double perovskite Ba2YBiO6 in Fm-3m was studied in GW (G₀W₀@PBEsol), where its theoretical smallest valence-to-conduction band gap at the same k-point equals 3.452 eV.
ZrHf₂S₂Se₄ in Cm (under 4 GPa) was studied in SCAN, where its theoretical smallest valence-to-conduction band gap at the same k-point equals 0.705 eV.
sodium oxide in Pn3̄m was studied in HSE06, where its theoretical smallest valence-to-conduction band gap at the same k-point equals 1.755 eV.
LaRbS₂ in R3̄m (biaxial ε∥ = -2%, (0001) plane) was studied in GGA-PBE, where its theoretical smallest valence-to-conduction band gap at the same k-point equals 2.752 eV.